Computed values

Crystal, Symmetry, System, Method, Ionisation energy [eV]
InAl4P2As3 (100), #44, 6.0 Å film, PBEsol+D3(BJ), 5.0
uranyl fluoride, -, "H_F defect in a sheet, 1 in 14", BEEF-vdW, 9.3
InGa3Al2As6 (100), #5, 6.1 Å film, r²SCAN, 5.4
ScInSe2 (11-20), #160, 9.6 Å film, r²SCAN, 4.8